{"compound": "tetragonal YPt2In7", "space_group": "I4/mmm, No. 139", "method": "r²SCAN", "unscreened plasma frequency [eV]": 5.55, "root mean square (RMS) electron velocity on the Fermi surface [×10⁵ m/s]": 8.58, "ρλ [×10⁻¹⁶ Ω m²]": 14.2, "ω_p,min [eV]": 4.38, "largest principal value of ω_p [eV]": 6.05, "resistivity scaling figure of merit ρλ for the best axis [×10⁻¹⁶ Ω m²]": 11.9}
{"compound": "trigonal Ca2Pt12Ge7", "space_group": "P-3, No. 147", "method": "r²SCAN", "unscreened plasma frequency [eV]": 2.69, "root mean square (RMS) electron velocity on the Fermi surface [×10⁵ m/s]": 3.44, "ρλ [×10⁻¹⁶ Ω m²]": 26.5, "ω_p,min [eV]": 2.45, "largest principal value of ω_p [eV]": 3.12, "resistivity scaling figure of merit ρλ for the best axis [×10⁻¹⁶ Ω m²]": 21.1}
{"compound": "monoclinic Mg2Ag3Zn4", "space_group": "C2/m, No. 12", "method": "r²SCAN", "unscreened plasma frequency [eV]": 7.37, "root mean square (RMS) electron velocity on the Fermi surface [×10⁵ m/s]": 11.6, "ρλ [×10⁻¹⁶ Ω m²]": 11.1, "ω_p,min [eV]": 6.48, "largest principal value of ω_p [eV]": 7.97, "resistivity scaling figure of merit ρλ for the best axis [×10⁻¹⁶ Ω m²]": 9.81}
{"compound": "cubic Ag3TiS4", "space_group": "P-43m, No. 215", "method": "r2SCAN+rVV10", "unscreened plasma frequency [eV]": 2.13, "root mean square (RMS) electron velocity on the Fermi surface [×10⁵ m/s]": 2.94, "ρλ [×10⁻¹⁶ Ω m²]": 32.2}
{"compound": "monoclinic NbVSe5", "space_group": "P21/m, No. 11", "method": "r2SCAN+rVV10", "unscreened plasma frequency [eV]": 1.69, "root mean square (RMS) electron velocity on the Fermi surface [×10⁵ m/s]": 2.75, "ρλ [×10⁻¹⁶ Ω m²]": 53.6, "ω_p,min [eV]": 0.30, "largest principal value of ω_p [eV]": 2.80, "resistivity scaling figure of merit ρλ for the best axis [×10⁻¹⁶ Ω m²]": 19.5}
{"compound": "monoclinic ordered ZrGe0.75Si0.25", "space_group": "Pm, No. 6", "method": "r²SCAN", "unscreened plasma frequency [eV]": 2.38, "root mean square (RMS) electron velocity on the Fermi surface [×10⁵ m/s]": 4.78, "ρλ [×10⁻¹⁶ Ω m²]": 43.3, "ω_p,min [eV]": 2.37, "largest principal value of ω_p [eV]": 2.39, "resistivity scaling figure of merit ρλ for the best axis [×10⁻¹⁶ Ω m²]": 41.8}
{"compound": "orthorhombic Sr3ThTe7", "space_group": "Imm2, No. 44", "method": "r2SCAN+rVV10", "unscreened plasma frequency [eV]": 1.87, "root mean square (RMS) electron velocity on the Fermi surface [×10⁵ m/s]": 3.80, "ρλ [×10⁻¹⁶ Ω m²]": 75.1, "ω_p,min [eV]": 0.39, "largest principal value of ω_p [eV]": 3.07, "resistivity scaling figure of merit ρλ for the best axis [×10⁻¹⁶ Ω m²]": 35.6}
{"compound": "CrAl6", "space_group": "Cmcm", "method": "r²SCAN", "unscreened plasma frequency [eV]": 2.10, "root mean square (RMS) electron velocity on the Fermi surface [×10⁵ m/s]": 2.52, "ρλ [×10⁻¹⁶ Ω m²]": 32.1, "ω_p,min [eV]": 1.81, "largest principal value of ω_p [eV]": 2.44, "resistivity scaling figure of merit ρλ for the best axis [×10⁻¹⁶ Ω m²]": 25.2}